When ordered Cd₀.₁₂₅Zn₀.₈₇₅P₂ (Pc) is calculated with r2SCAN+rVV10, the net spin moment is 0.00 Bohr magnetons per atom. When LiMgIn₃₇CrN₄₀ (Pm) is calculated with DFT (r2SCAN), the net spin moment is 0.00 Bohr magnetons per atom. We ran DFT (r2SCAN) on ordered Ba₀.₅Sr₂.₅Al₁₀Si₂ (P4/mmm) and found that its net spin moment is 0.00 Bohr magnetons per atom. We ran r2SCANh on Ca₂₃ZnSb₈(BO₃)₈ (P3) and found that its net spin moment is 0.00 Bohr magnetons per atom. When NiGa₂Se₄ (P3̄m1) is calculated with r2SCAN+rVV10, the net spin moment is 0.00 Bohr magnetons per atom. We ran r2SCAN+U on Ca₄NiCo₃Si₈O₂₄ (P1) and found that its net spin moment is 0.00 Bohr magnetons per atom. When Ba3NTe (Cmcm) is calculated with DFT-PBEsol, the net spin moment is 0.00 Bohr magnetons per atom. We ran r2SCAN+D4 on PmI₃ (promethium(III) iodide) (P6₃/mmc) (remark: 4f moments left out) and found that its net spin moment is 0.00 Bohr magnetons per atom. We ran HSEsol on CsRbWMo₂Tc₃Sb₃Se₃ (P2₁/m) and found that its net spin moment is 0.00 Bohr magnetons per atom. We ran DFT (r2SCAN) on ordered PbZr₀.₅Ti₀.₅O₃ (I4mm) and found that its net spin moment is 0.00 Bohr magnetons per atom. We ran DFT (r2SCAN) on NiCoO₂ (C2/m) and found that its net spin moment is 0.00 Bohr magnetons per atom. When Be₁₃C₅N₂ (P4/mmm) is calculated with r2SCANh, the net spin moment is 0.00 Bohr magnetons per atom.